Calculated properties

At the r2SCAN+U level, melilite-type Sr$_{2}$CoGe$_{2}$O$_{7}$ shows an O 2p orbital occupancy per atom of 5.1 and a centre of gravity of the occupied O 2p states with respect to the top of the valence band of -3.24 eV.
At the r2SCAN level, Sc$_{2}$AgAu$_{2}$Zn$_{3}$ (P$\bar{4}$m2) shows a bare plasma frequency ω$_{pl}$ of 4.92 eV, a root-mean-square Fermi velocity of 5.70 ×10⁵ m/s, a resistivity–mean free path product (ρλ) of 12.6 ×10⁻¹⁶ Ω m², a plasma frequency along the direction where it is lowest of 4.79 eV, a maximum plasma frequency of 4.98 eV and a product of resistivity and electron mean free path along the most favourable axis of 12.2 ×10⁻¹⁶ Ω m².
At the r2SCAN+rVV10 level, the 121Sb Mössbauer resonance in K$_{2}$NaSbSe$_{4}$ (I$\bar{4}$2m) shows a Sb IS vs. InSb of 1.57 mm/s, a Sb Mössbauer quadrupole coupling constant e²qQ of 0.25 mm/s, an antimony electric field gradient (V$_{zz}$) of -0.58 ×10²¹ V/m² and an EFG asymmetry (Sb) of 0.00.
According to r2SCAN, GaSnF$_{5}$ (Immm) has a B/G ratio of 3.73, a longitudinal elastic wave velocity (v$_{l}$) of 5.02 km s⁻¹, a transverse speed of sound of 2.23 km s⁻¹, a mean acoustic wave velocity of 2.52 km s⁻¹, a Debye temperature T$_{D}$ of 299 K and an amorphous limit of the lattice thermal conductivity of 0.84 W/m-K.
According to r2SCAN+rVV10, Rb$_{2}$CuCl$_{4}$ (rubidium tetrachlorocuprate(II)) (Cmce) has a magnetic polarization J of 0.060 T.
According to r2SCAN, Rb2ThRe2N6 (C2/m) has a b-axis hole effective mass of 0.99 m_0, a m$_{h}$* (2° from a) of 1.1 m_0 and a m$_{h}$ at 2° to the (001) plane normal of 13 m_0.
According to r2SCAN, TaNiRuPt (Pmmm) has a Ni–Pt nearest-neighbor distance of 2.65 Å and a Ta–Ru nearest-neighbor distance of 2.65 Å.
According to r2SCAN shifted to the HSE06 gap, half-Heusler ErNiSb (F-43m) has an absorption coefficient at 589 nm from direct transitions of 45 per μm and an ideal solar cell efficiency for a 0.5 μm thick absorber with direct absorption only of 3.8 %.
At the r2SCAN level, Ca$_{3}$Mn$_{2}$N$_{4}$ (Pnna) shows a Mn 3d orbital occupancy per atom of 5.4, a centre of gravity of the occupied Mn 3d states with respect to the top of the valence band of -3.15 eV, a N 2p orbital occupancy per atom of 4.5 and a centre of gravity of the occupied N 2p states with respect to the top of the valence band of -3.91 eV.
At the HSE06 level, C2H8Cl2N4O2Zn (P-1) shows a calculated energy band gap of 6.5 eV.
At the r2SCAN level, CoRh$_{4}$Pt$_{5}$ (Pmmm) shows a C$_{11}$ of 432 GPa, a C$_{12}$ of 185 GPa, a C$_{13}$ of 152 GPa, a C$_{22}$ of 337 GPa, a C$_{23}$ of 202 GPa and a C$_{33}$ of 433 GPa.
According to r2SCAN, SrPd$_{4}$Si (Pmma) has a volume-specific absorption cross-section σ$_{abs}$/V of a small sphere in H₂O (400–700 nm) of 19 μm²/μm³ and a volume-specific absorption cross-section σ$_{abs}$/V of a small sphere in H₂O (700–1350 nm) of 4.8 μm²/μm³.
According to r2SCAN+U+rVV10, AgWCl$_{6}$ (P$\bar{1}$) has an effective density of states for holes at room temperature of 2.7e+19 cm⁻³, a separation of the two highest valence bands in the VBM spin channel of 0.99 eV and an E$_{VBM}$ − E$_{VBM}$(opposite spin) of 0.62 eV.
At the r2SCAN level, LaFeAl$_{9}$ (P6$_{3}$/mmc) (remark: metallic, and in good metals electrons carry most of the heat) shows a B/G ratio of 2.95, a longitudinal elastic wave velocity (v$_{l}$) of 5.88 km s⁻¹, a transverse speed of sound of 2.84 km s⁻¹, a mean acoustic wave velocity of 3.20 km s⁻¹, a Debye temperature T$_{D}$ of 367 K and an amorphous limit of the lattice thermal conductivity of 0.96 W/m-K.
At the r2SCAN+U level, SrInPuBr$_{6}$ (P$\bar{3}$1c) shows a volume per atom of 39 Å³/atom.
According to HSE06, BaTb$_{2}$O$_{4}$ (Pnma) (remark: 4f levels left out) has a calculated direct gap E$_{g}$^dir of 4.72 eV.
At the r2SCAN level, α-PdSn$_{2}$ shows a bare plasma frequency ω$_{pl}$ of 4.92 eV, a root-mean-square Fermi velocity of 7.87 ×10⁵ m/s, a resistivity–mean free path product (ρλ) of 16.9 ×10⁻¹⁶ Ω m², a plasma frequency along the direction where it is lowest of 3.69 eV, a maximum plasma frequency of 5.44 eV and a product of resistivity and electron mean free path along the most favourable axis of 14.3 ×10⁻¹⁶ Ω m².
According to r2SCAN+U, Ni5HfO4(BO3)2 (Pnma) has a largest sphere-integrated spin magnetic moment of 1.70 μ_B, a mean spin splitting ⟨ΔE$_{s}$⟩ of the filled bands (topmost 1 eV) of 0.008 eV, an average spin splitting in the lowest 1 eV of unoccupied states of 0.002 eV and an E(best non-AM order) − E(best AM order) of 1.1 meV per magnetic atom.
At the r2SCAN level, Rh6Zn5Ge (Cmmm) shows a C$_{11}$ of 333 GPa, a C$_{12}$ of 116 GPa, a C$_{13}$ of 155 GPa, a C$_{22}$ of 331 GPa, a C$_{23}$ of 155 GPa and a C$_{33}$ of 291 GPa.
According to r2SCAN, V$_{2}$PtN (P6$_{3}$/mmc) (remark: With all its spins parallel, the crystal lies 1.5 meV per spin above this order in r2SCAN, which is far less than in the model. So its spins don't follow the model, and none of these values can be relied on) has a site-averaged V spin moment (incl. induced contributions) of 0.47 μ_B.
At the r2SCAN level, LaMnNi$_{4}$H$_{7}$ (F$\bar{4}$3m) shows an E$_{form}$ of -0.3 eV/atom.
According to r2SCAN+rVV10, Rb$_{2}$H$_{2}$Se (C2/c) has an average Bader volume per Rb atom of 29.3 Å3, an average Bader volume per H atom of 9.5 Å3 and an average Bader volume per Se atom of 48.6 Å3.
At the r2SCAN level, Sc$_{2}$Pt$_{2}$Zn$_{15}$ (R$\bar{3}$m) shows an interband ε$_{2}$ at 3 eV of 17 and an interband ε$_{2}$ at 5 eV of 6.2.
At the r2SCAN level, TiCoAs (Pnma) shows a bulk modulus B$_{0}$ of 194 GPa.
According to r2SCAN, Sr$_{2}$TmTaO$_{6}$ (P2$_{1}$/c) has a bulk modulus B$_{0}$ of 156 GPa.
At the r2SCAN level, HfPt$_{2}$Zn (Pmmn) shows a density of states at the Fermi level with spin-orbit coupling of 0.31 per eV per atom and a cohesive energy including spin-orbit coupling of 5.42 eV/atom.
At the r2SCAN+rVV10 shifted to the HSE06 gap level, LiTlReBr6 (P-31c) shows a refractive index n (λ → ∞) of 2.11, an optical dielectric constant of 4.47, an index of refraction n for 589 nm light of 2.27, a Δn (long-wavelength limit) of 0.038, a birefringence (λ = 589 nm) of 0.061 and a threshold energy for direct absorption of 1 per micrometer of 2.58 eV.
At the r2SCAN level, Sr$_{2}$SnGe$_{3}$ (Pnma) shows a Ge 4p orbital occupancy per atom of 3.3 and a centre of gravity of the occupied Ge 4p states with respect to the Fermi energy of -2.67 eV.
According to r2SCAN+rVV10, La$_{4}$PtTeSe$_{2}$ (P2/m) has a resistivity × MFP, worst axis of 47.9 ×10⁻¹⁶ Ω m².
According to r2SCAN, Sc$_{2}$Pt$_{3}$Al (R$\bar{3}$m) has a volume per atom of 17 Å³/atom.
At the r2SCAN+U level, Sr2CuPtO6 (P21/c) shows a density of states at the Fermi level with spin-orbit coupling of 0.23 per eV per atom.
At the r2SCAN+rVV10 level, Li2ScPuTe4 (P2/m) shows an electron effective mass m$_{n}$* (density of states) of 9.5 m_0, an effective DOS N$_{c}$ (T = 300 K) of 7.3e+20 cm⁻³, an E(next same-spin CB) − E(lowest CB) of 0.00 eV, an effective hole mass of 0.48 m_0, a hole density-of-states effective mass of 0.58 m_0 and an effective density of states for holes at room temperature of 1.1e+19 cm⁻³.